{"formula": "La8Ge3Se5", "sg": "R-3m, rhombohedral", "case": "(10-11) slab, terminated by 2 Se (out of GeSe3) over 4 La", "xc": "r2SCAN+rVV10", "work function Φ [eV]": 3.90}
{"formula": "Y3Co2", "sg": "Pnnm, orthorhombic", "case": "(110) slab, terminated by Y over Y", "xc": "r2SCAN meta-GGA", "outward shift δz of outer Y atoms with respect to mid-slab [Å]": -0.05}
{"formula": "Lu3B5O12", "sg": "Pmna, orthorhombic", "case": "zirconium substitutional on lutetium (Zr_Lu), 4e site (0.13, 0, 0)", "xc": "HSE06 hybrid DFT", "E(+/0) - E_VBM [eV]": 4.82, "E_CBM - E(+/0) [eV]": 2.35}
{"formula": "BaZn(BO3)F", "sg": "P-6", "case": "Li on Zn's site", "xc": "r2SCAN with HSE06 band edges", "remark": "further charges may be stable", "zero-phonon line for electron capture in charge state 0 [eV]": 3.87, "relaxation energy for electron capture in charge state 0 [eV]": 1.38, "mean energy of the phonons coupled to electron capture by a center of charge 0 [meV]": 81, "lower-bound Huang-Rhys factor for capture of an electron by the defect with charge 0": 17.0, "classical ΔE_b for nonradiative electron capture at charge 0 [eV]": 1.12, "peak emission energy E_em for electron capture at charge 0 (if radiative) [eV]": 2.48}